Calculated properties

Q: What does HSE06+D3 give for Li3AuO2 in Ibam?
A: The magnetization M is 0.00 μ_B/atom.